Simulation summary

According to rev-vdW-DF2, an adlayer of CH on Si-terminated PtSi(011) (axes b < a < c) (1.58 nm² cell) (remark: not checked against measurements; the surface itself rearranges; lies above a mixture of thinner and denser layers in rev-vdW-DF2) has an average formation energy per adsorbate at a coverage of 2.5 nm⁻², relative to gas-phase CH4 and H2 of 1.88 eV, an average formation energy per adsorbate at a coverage of 5.1 nm⁻², relative to gas-phase CH4 and H2 of 1.88 eV and an average formation energy per adsorbate at a coverage of 8.9 nm⁻², relative to gas-phase CH4 and H2 of 1.95 eV.
At the rev-vdW-DF2 level, atomic P adlayer on Ru(0001) (1.02 nm² cell) shows an average formation energy per adsorbate at a coverage of 1.0 nm⁻², relative to gas-phase PH3 and H2 of -2.26 eV, an average formation energy per adsorbate at a coverage of 3.9 nm⁻², relative to gas-phase PH3 and H2 of -2.18 eV, an average formation energy per adsorbate at a coverage of 5.9 nm⁻², relative to gas-phase PH3 and H2 of -2.05 eV, an average formation energy per adsorbate at a coverage of 7.9 nm⁻², relative to gas-phase PH3 and H2 of -2.01 eV, an average formation energy per adsorbate at a coverage of 9.8 nm⁻², relative to gas-phase PH3 and H2 of -1.87 eV and an average formation energy per adsorbate at a coverage of 11.8 nm⁻², relative to gas-phase PH3 and H2 of -1.71 eV.
At the optB88-vdW//rev-vdW-DF2 level, an adlayer of CuCp on Al-terminated θ-CuAl2(001) (1.83 nm² cell) (remark: not checked against measurements; lies above a mixture of thinner and denser layers in rev-vdW-DF2) shows a ΔEf per adsorbate at 1.1 nm^-2 vs. Cu(s), CH4(g), H2(g), mean of 5.25 eV and a ΔEf per adsorbate at 2.2 nm^-2 vs. Cu(s), CH4(g), H2(g), mean of 5.26 eV.
At the optB88-vdW//rev-vdW-DF2 level, SiF adlayer on the Rh(211) surface (1.07 nm² cell) (remark: the surface itself rearranges; at best metastable in rev-vdW-DF2; a forced packing, past saturation) shows a mean formation energy per adsorbate at 13.1 per nm², referenced to HF(g), SiH4(g) and H2(g) of -2.55 eV.
According to rev-vdW-DF2, N(CH3)2-covered Al/Ni-terminated NiAl(110) (0.94 nm² cell) (remark: not checked against measurements; the surface itself rearranges; at best metastable in rev-vdW-DF2; a forced packing, past saturation) has a mean formation energy per adsorbate at 7.5 per nm², referenced to CH4(g), NH3(g) and H2(g) of 2.92 eV.
According to rev-vdW-DF2, an acac overlayer on the mixed Ni/Si termination of NiSi(111) (1.16 nm² cell, acac: acetylacetonate) (remark: not checked against measurements; a wider cell binds a lone adsorbate more strongly) has a mean formation energy per adsorbate at 0.9 per nm², referenced to CH4(g), H2O(g) and H2(g) of 3.29 eV.
At the optB88-vdW//rev-vdW-DF2 level, an adsorbed layer of NH2 on Al-terminated Al3Ti(110) (1.4 nm² cell) (remark: not checked against measurements) shows an average formation energy per adsorbate at a coverage of 0.7 nm⁻², relative to gas-phase NH3 and H2 of -1.12 eV, an average formation energy per adsorbate at a coverage of 2.9 nm⁻², relative to gas-phase NH3 and H2 of -1.07 eV, an average formation energy per adsorbate at a coverage of 4.3 nm⁻², relative to gas-phase NH3 and H2 of -0.97 eV and an average formation energy per adsorbate at a coverage of 5.7 nm⁻², relative to gas-phase NH3 and H2 of -0.90 eV.
At the r2SCAN+rVV10//rev-vdW-DF2 level, an adlayer of atomic F on Si-terminated C54-TiSi2(111) (1.36 nm² cell) (remark: not checked against measurements; the surface itself rearranges; at best metastable in rev-vdW-DF2; lies above a mixture of thinner and denser layers in rev-vdW-DF2; may be far too high, as forms that rebuild the surface were set aside) shows a mean reaction energy per adsorbate for forming the adlayer from F2(g), at 13.2 nm⁻² of -4.10 eV.
According to RPBE//rev-vdW-DF2, BH adlayer on the W(110) surface (1.14 nm² cell) has an average formation energy per adsorbate at a coverage of 20.2 nm⁻², relative to gas-phase BH3 and H2 of -1.34 eV and an average formation energy per adsorbate at a coverage of 23.7 nm⁻², relative to gas-phase BH3 and H2 of -1.11 eV.
At the r2SCAN+rVV10//rev-vdW-DF2 level, CN-covered Al/Sc-terminated Al3Sc(111) (1.16 nm² cell) (remark: not checked against measurements; the surface itself rearranges; at best metastable in rev-vdW-DF2; may be far too high, as forms that rebuild the surface were set aside) shows a mean formation energy per adsorbate at 10.3 per nm², referenced to CH4(g), NH3(g) and H2(g) of 2.63 eV.
At the r2SCAN+rVV10//rev-vdW-DF2 level, an adlayer of Me-amd on Co/Si-terminated CoSi(100) (1.17 nm² cell, Me-amd: N,N'-dimethylacetamidinate) (remark: not checked against measurements; at best metastable in rev-vdW-DF2; a forced packing, past saturation; the slab's lower magnetic state isn't used) shows a mean formation energy per adsorbate at 5.1 per nm², referenced to CH4(g), NH3(g) and H2(g) of 5.02 eV.
According to optB88-vdW//rev-vdW-DF2, an adlayer of (CH3)3CN on Si-terminated hexagonal MoSi2(10-11) (1.07 nm² cell) (remark: not checked against measurements; the surface itself rearranges; a forced packing, past saturation; may be far too high, as forms that rebuild the surface were set aside) has a mean formation energy per adsorbate at 5.6 per nm², referenced to CH4(g), NH3(g) and H2(g) of 3.74 eV.